Simulation summary

| Compound | Symmetry | Case | Functional | Remark | Result | measured |
|---|---|---|---|---|---|---|
| Se1 Sr1 | Fm$\bar{3}$m, cubic | on the lattice of CaSe | HSE06@PBE | - | theoretical smallest direct gap 3.297 eV | unstrained Se1 Sr1 (NaCl type, Fm-3m): smallest direct gap 4.47 eV (single crystal, 2 K, direct gap at X point) |
| wurtzite CdS | - | - | WC | - | elastic constant C33 105.2 GPa; elastic constant C44 15.12 GPa; Poisson's ratio (Hill average) 0.389; longitudinal speed of sound in a polycrystal 4.328 km/s; transverse speed of sound in a polycrystal 1.849 km/s; elastic Debye temperature 214.1 K | C33 93.8 GPa (wurtzite, 300 K), C44 15.04 GPa (hexagonal, single crystal, constant electric field), Poisson's ratio 0.38, longitudinal speed of sound 4.5 km/s (single crystal, 300 K, piezoelectrically active mode), transverse speed of sound 1.84 km/s (wurtzite), Debye temperature 219 K (wurtzite, 0 K) |
| Ag2 Ge1 Li1 | Fm$\bar{3}$m, cubic | - | DFT (PBEsol) | - | elastic constant C44 55.68 GPa; Poisson's ratio (Hill average) 0.349 | - |
| Ni1 W1 | Pm$\bar{3}$m, cubic | - | DFT (PBEsol) | - | theoretical band gap 0.00 eV | - |
| Mo2 Nb1 W1 | Cmmm, orthorhombic | - | DFT (PBE) | - | volume 16.4 Å³ per atom | - |
| C4 Ta1 Ti3 | Pm$\bar{3}$m, cubic | - | DFT (PBE) | - | volume 10.5 Å³ per atom | - |
| ordered Ga$_{0.5}$Al$_{0.5}$P$_{0.5}$Sb$_{0.5}$ | Pmm2, orthorhombic | -3.6% uniaxial strain along [010] | TPSS | - | energy relative to the unstrained cell 11.38 meV/atom; uniaxial stress, positive in tension -4.041 GPa | - |
| B11 TiAg | P4/nmm, tetragonal | +3% biaxial strain in the (001) plane | DFT (PBEsol) | doubtful | mean Fermi velocity 3.055 10⁵ m/s; energy relative to the unstrained cell 12.72 meV/atom | - |
| N2 Si1 Zn1 | P3m1, trigonal | +2% biaxial strain in the (0001) plane, other dimensions held | mBJ | - | hole mass (harmonic mean over directions) 0.825 m_e | - |
| Cu1 Ir1 | P4/mmm, tetragonal | - | DFT (r2SCAN) | - | bulk modulus 250 GPa | - |
| K1 O1 | P6$_3$/mmc, hexagonal | - | DFT (PBEsol) | - | density 2.626 g/cm³; mean distance to the nearest neighbour 2.120 Å; lattice constant a 4.263 Å; mean distance from the K site to its 6 nearest neighbours 2.717 Å | K1 O1 (Cmce): density 2.4 g/cm³ |
| L12 HfIr$_3$ | - | +2.4% biaxial strain in the (001) plane, other dimensions held | DFT (r2SCAN) | - | resistivity times mean free path, ρλ (in the basal plane) 8.929 10⁻¹⁶ Ω m²; resistivity times mean free path, ρλ (along c) 7.915 10⁻¹⁶ Ω m²; energy relative to the unstrained cell 34.85 meV/atom; mean in-plane stress, positive in tension 14.21 GPa | - |